According to HSE06, tetragonal Cu$_{2}$FePd (P4mm) has an average volume per atom of 13.2 Å3/atom.
According to r2SCAN+D3(BJ)-ATM, monoclinic Li$_{4}$N$_{4}$SnTi (C2/m) has an average volume per atom of 9.3 Å3/atom.